formula; space group; case; functional; remark; classical hole trapping barrier from configuration-coordinate potential energy curves, defect charge +3 before capture [eV]
monoclinic HfO2; P21/c; Br on O's site, on the O site with 3 Hf neighbours at a mean 2.08 Å, net spin 1 μB at charge +4 and 0 μB at charge +3; DD-r²SCAN; "it has rearranged away from the named sites; one charge is never the lowest (negative U); the host also self-traps holes; such barriers missed their lab check, and real ones can be far lower"; 0.09